Computed values

When Pd6CuAuIn2 (C2) (1 + 1 superlattice) is calculated with PBEsol, the E_form is -0.35 eV atom⁻¹.

We ran vdW-DF2 on NaAlTe2 (P-3m1) and found that its E_form is -0.65 eV atom⁻¹.

We ran vdW-DF-cx on hexagonal FrZnAs (P-6m2) and found that its bulk modulus B is 33 GPa.

We ran r²SCAN on tetragonal Ca2Sn2AsP (P4mm) and found that its E_form is -0.86 eV atom⁻¹.

We ran HSE06 on monoclinic Zr3Pt2Ni (P21/m) and found that its calculated E_gap is 0.00 eV.

We ran PBEsol on tetragonal ZrIn3 (I4/mmm) and found that its average volume per atom is 21.5 Å³ per atom.

We ran PBEsol on orthorhombic TiNbFe3Pt3 (Pmm2) ((1+1) SL) and found that its mean nearest-neighbour (NN) distance of titanium for a coordination number of 12 is 2.673 angstrom.

We ran r²SCAN on trigonal Ag2AlGaO4 (P-3m1) ((1+1) SL) and found that its effective mass of electrons is 0.41 m_0.

We ran PBEsol on CsKRbAu3As2 (R3m) (1 + 1 superlattice) and found that its effective mass of electrons is 0.22 m_0.

We ran optPBE-vdW on tetragonal MoCoIr2 (P4/mmm) and found that its E_form is -0.18 eV atom⁻¹.

We ran PBEsol on trigonal ScInTe2 (P-3m1) ((1+1) SL) and found that its average volume per atom is 29.6 Å³ per atom.

We ran r2SCAN+rVV10 on tetragonal Ir2PtNi (I-4m2) and found that its average volume per atom is 13.5 Å³ per atom.

We ran PET-MAD-S 1.6 (machine-learned potential) on hexagonal Cs2AgCuTe2 (P-6m2) and found that its average volume per atom is 36.0 Å³ per atom.

We ran PBEsol on monoclinic CuAgAlFeS4 (P2) ((2+2) SL) (remark: not the ground state) and found that its volumetric mass density is 4.165 g/cm3, its mean nearest-neighbour distance is 2.283 angstrom, its a-axis lattice constant is 5.352 angstrom, its lattice parameter b is 10.56 angstrom, its c lattice constant is 5.395 angstrom and its lattice angle β of the conventional cell is 90.02 deg.

We ran r2SCAN+rVV10+SOC on orthorhombic NbPtSi (Pnma) and found that its DOS within ~0.4 eV of E_F is 0.526 states/eV per atom.

We ran PBEsol on monoclinic SnGe4C (Cm) and found that its average volume per atom is 20.2 Å³ per atom.